[PET-MAD-S 1.6 (machine-learned potential)] Ra4As3PH4 (R3m): volume = 27.3 Å^3/atom
[PBEsol] NbZnLaSrO₆ (P1), in the unit cell of BaLaZnNbO₆ (remark: without LO-TO splitting): highest optical phonon frequency at Γ = 727 cm^-1
[SOGGA] silver zinc tin telluride (Ag₂ZnSnTe₄) (I4̄), biaxial ε_∥ = +2.25%, (001) plane: E(ε) − E(0) = 4.161 meV/atom, mean in-plane stress σ_∥ (positive = tensile) = 0.960 GPa
[r2SCAN] Ca₄Sr₂GeO₈ (I4/mmm): heat of formation = -2.84 eV atom⁻¹
[PBEsol] GaAl4N5 (I4/m): elastic Debye temperature θ_D = 1052 K
[mBEEF] intermetallic V₂MoW (Pmmm): N(E) within ~0.4 eV of E_F = 0.907 states/eV per atom, mixing energy relative to VMo and VW in the Cmmm structure = -0.214 meV/atom
[r2SCAN+D3(BJ)-ATM] K2CdSnS4 (I-42m), at 4.5 GPa: mean clamped-ion dielectric constant = 4.956, polarization-averaged long-wavelength refractive index = 2.226, signed birefringence (n_ε − n_ω) = 0.272
[TM] scandium cobalt carbide (ScCoC₂) (Amm2): heat of formation = -0.38 eV atom⁻¹
[AM05] sodium rubidium potassium arsenide (NaRbKAs) (F4̄3m): lowest zone-center optical phonon frequency (negative if imaginary) = 18.10 cm^-1
[HSE06] Pb₃S₂Se (I4/mmm), under 4 GPa: volume = 25.8 Å^3/atom
[HSE06] potassium thorium tin sulfide (K₂ThSnS₄) (P2/m), in the unit cell of Rb₂ThSnS₄: calculated band gap = 2.16 eV
[PBEsol] ZnHg₅Se₂Te₄ (P3m1), in the unit cell of Cd₅ZnSe₂Te₄: lowest zone-center optical phonon frequency (negative if imaginary) = 14.57 cm^-1
[LDA] lithium silver bromide (Li₃AgBr₄) (I4̄2m): heat of formation = -1.45 eV atom⁻¹
[HSE06] NaLuO2 (P63/mmc), at 4 GPa: calculated band gap = 5.52 eV
[TASK] YAgS2 (P3m1): conduction-band effective mass = 0.97 m0
[PBEsol] NiAu2Zn (Pmmm): heat of formation = -0.09 eV atom⁻¹